First-principles data

DFT-r2SCAN run on PtGa5 (I4/mcm, tetragonal) finished: ε″ (interband, 0.5 eV) = 18, ε″ (interband, 0.75 eV) = 30, ε″ (interband, 1 eV) = 30, ε″ (interband, 1.25 eV) = 50, ε″ (interband, 1.5 eV) = 45, ε″ (interband, 2 eV) = 42
r2SCAN+U run on LiMnAlO4 (Imma, orthorhombic) finished: effective hole mass parallel to b = 1.4 m_0
DFT-r2SCAN run on Ga7S10 (R32, rhombohedral) finished: Ga 4s PDOS per atom integrated over occupied states = 1.0, Ga 4s-band center vs. VBM (occupied states) = -7.37 eV, Ga 4p PDOS per atom integrated over occupied states = 1.7, S 3p PDOS per atom integrated over occupied states = 4.5, S 3p-band center vs. VBM (occupied states) = -2.69 eV
DFT-r2SCAN run on KLaCr2O8 (P21/c, monoclinic) finished: principal EFG component V_zz at the K site = 1.06 ×10²¹ V/m², K quadrupolar asymmetry parameter η_Q = 0.47, absolute value of the nuclear quadrupole coupling constant of potassium = 1.54 MHz, highest ν_NQR(K) = 0.798 MHz, principal EFG component V_zz at the La site = 11.0 ×10²¹ V/m², La quadrupolar asymmetry parameter η_Q = 0.70